Calculated properties

TASK predicts that tetragonal Co2HfSi2 (I4/mmm) (remark: not checked against measurements) has a product ρλ of resistivity and mean free path (constant mean free path, along a) of 17.1 ×10⁻¹⁶ Ω m², a product ρλ of resistivity and mean free path (constant mean free path, along c) of 8.50 ×10⁻¹⁶ Ω m² and a product ρλ of resistivity and mean free path (constant mean free path, averaged over directions) of 12.8 ×10⁻¹⁶ Ω m².
rev-vdW-DF2//r²SCAN+rVV10 predicts that bis(cyclopentadienyl)cobalt adsorbed on bare Ru(0001) slab (slab cell with a surface area of 1.01 nm²) (remark: this method missed its lab check on desorption) has a molecular adsorption energy (negative if bound) of -1.66 eV.
PBEsol ΔSCF on r²SCAN+rVV10 geometries gives a C atom (in C12H13Ru; bonded to 2 H and 2 C; one of 2 alike) of reacted (benzene)(1,3-cyclohexadiene)ruthenium (split into C12H13Ru (on Al and Ru) and H (on Ru)) on clean RuAl(110) slab (surface coverage 1.00 nm⁻²) (remark: its lab check passed, but had no case like this; other products may be lower; the hole is probably overscreened in this small cell; a charge-transfer final state, so the main line may lie higher) a core-level C 1s binding energy (from the Fermi level, calibrated to one measured line) of 285.29 eV.
HSE06 predicts that interstitial hydrogen in amorphous gallium zinc oxide (Ga:Zn = 2:1) (remark: a learned potential made the glass; the activation energy is too high, to judge by measurements) has a standard deviation over samples of the long-range migration barrier from the deepest site (charge +1) of 0.11 eV.